Q: What does DFT (r2SCAN) give for TaRhGe (F-43m)?
A: The average Ta vibrational frequency ω_av is 148 cm-1, the average Rh vibrational frequency ω_av is 200 cm-1 and the average Ge vibrational frequency ω_av is 190 cm-1.

Task: estimate the DFT (r2SCAN) result for ordered Mg0.125Zn0.875Se (F-43m, no. 216).
Answer: Fröhlich polaron binding energy E_p (hole) 30 meV and large-polaron binding energy for electrons 13 meV